First-principles data

We ran r2SCAN with HSE06 band edges on a Mn(Si) center in Si (with the pure elements as reservoirs) (remark: not checked against measurements) and found that its defect formation energy E^f for a mid-gap Fermi level is 1.95 eV and its ground-state defect charge for EF − EV = Eg/2 is 0.00 e.
When a Pca2_1 Hf₀.₅Zr₀.₅O₂ (001) slab in vacuum (6 cation layers) (polar axis c, Hf and Zr in alternate planes, with 2 × (O replaced by NH) on each face per 26 Å² cell, faces named by its polarization as cut) is calculated with r2SCAN+rVV10 (remark: not checked against measurements; the film left that phase as it relaxed, and what it became depends on the search), the surface excess energy per unit area, averaged over the top and bottom surfaces and referenced to the crystal and free NH₃ and H₂O at 0 K is 3.059 J/m2 and the energy measured from bulk monoclinic (P21/c) and reservoirs of free NH₃ and H₂O at 0 K is 880.9 meV per cation.
When the reaction Mo(CO)6 → Mo(CO)5* + CO at a full inhibitor layer of HCOOH (bound by HCOOH + OH* → CHO2* + H2O; 4.1 per nm²) on amorphous SiO2 with 4.1 OH per nm² (1.45 nm² cell, gas at 10 Pa) is calculated with transition-state theory on ωB97M-V//r2SCAN+rVV10 (remark: not checked against measurements; an unconfirmed saddle; one patch of a glass that a learned potential made; the separated products may be too high; the slab has a lower form; with estimated vibrations), the log₁₀ of the net reaction rate per surface site (s⁻¹) at 150 °C, side reactions ignored is -9.5, the log₁₀ of the net reaction rate per surface site (s⁻¹) at 250 °C, side reactions ignored is -7.6 and the log₁₀ of the net reaction rate per surface site (s⁻¹) at 350 °C, side reactions ignored is -6.3.
When the gas-phase ion-pair formation e⁻ + GaMe2(NSi2H6) → GaMe(NSi2H6)⁺ + CH3⁻ + e⁻ is calculated with ωB97M-V//ωB97X-D3(BJ) (remark: not checked against measurements), the reaction threshold energy from thermochemistry at 0 K is 9.43 eV.
When interstitial H next to interstitial N in monoclinic HfO2 (P21/c) (charge +1, spin 1/2, about C1 symmetry, nucleus: O with 4 Hf at 2.15 to 2.27 Å, 2.58 Å from the atom with the most spin) is calculated with hybrid DFT (HSE06) (remark: this charge is never the stable one), the smallest-magnitude principal value of the ¹⁷O hyperfine tensor is -9.93 MHz, the ¹⁷O principal hyperfine coupling constant (middle by magnitude) is -10.0 MHz, the principal component of A(¹⁷O) with the largest absolute value is -29.4 MHz and the core-polarisation term of the isotropic ¹⁷O HFCC is 5.07 MHz.
When the decomposition of an adsorbed EtCp ligand to adsorbed cyclo[C(CHCH₃)CHCHCHCH] and adsorbed H on Mo(110) is calculated with optB88-vdW//rev-vdW-DF2 (remark: the same calculation in rev-vdW-DF2 missed its lab check), the activation energy from the adsorbed reactant is 0.17 eV.
We ran PBE0-D3(BJ) on gaseous Mn2(CO)10 and found that its shortest Mn-C bond in the coordination sphere of the central atom is 1.782 Å, its longest Mn-C bond length, centre to ligand is 1.835 Å, its intrinsic atomic orbital charge on the central Mn is 0.39 e, its Bader charge of the central Mn atom is 0.89 e and its interatomic distance between the two central atoms is 2.892 Å.
We ran hybrid DFT (HSE06) on a nearest-neighbor P(Si)–Hᵢ pair in β-Si₃N₄ (net spin 1 μB at charge -1 and 0 μB at charge -2) (remark: it has rearranged away from the named sites; one charge is never the lowest (negative U)) and found that its (1-/2-) double acceptor level above the valence band is 4.12 eV and its (1-/2-) double acceptor level below the conduction band is 1.65 eV.